First-principles data

According to transition-state theory on r2SCAN+rVV10, the reaction O-[C5H13O2Si]* + HfI4 → O-HfI3* + [C5H13O2Si]I at a full inhibitor layer of trimethoxy(propyl)silane (bound by Si(nPr)(OMe)3 + H* → SiC5H13O2* + CH4O; 2.8 per nm²) on amorphous SiO2 surface with an OH density of 4.1 nm⁻² (cell footprint 1.45 nm², gas pressure set to 10 Pa) (remark: not checked against measurements; a higher saddle may lie on the way; an unconfirmed saddle; one patch of a glass that a learned potential made; the separated products may be too high; the slab has a lower form; with estimated vibrations) has a log10 of the net rate per site in s⁻¹ at 150 °C, ignoring competing reactions of -30.0, a log10 of the net rate per site in s⁻¹ at 250 °C, ignoring competing reactions of -24.5 and a log10 of the net rate per site in s⁻¹ at 350 °C, ignoring competing reactions of -20.7.
At the transition-state theory on HSE06-D3(BJ)//r2SCAN+rVV10 level, the reaction O-H* + Ru(tmm)(CO)3 → O-Ru(CO)3(tmm·H)* (Ru(tmm)(CO)3 = tricarbonyl(trimethylenemethane)ruthenium) at a full inhibitor layer of (dimethylamino)trimethylsilane (bound by SiMe3(NMe2) + H* → SiC3H9* + C2H7N; 2.7 per nm²), less one molecule per cell, on amorphous Al2O3 surface with an OH density of 7.2 nm⁻² (cell footprint 1.11 nm², gas pressure set to 10 Pa) (remark: not checked against measurements; one patch of a glass that a learned potential made; the product can fall back, so it assumes a further step that takes 1 s; the slab has a lower form; with estimated vibrations) shows a log10 of the net rate per site in s⁻¹ at 150 °C, ignoring competing reactions of -9.8, a log10 of the net rate per site in s⁻¹ at 250 °C, ignoring competing reactions of -10.6 and a log10 of the net rate per site in s⁻¹ at 350 °C, ignoring competing reactions of -11.1.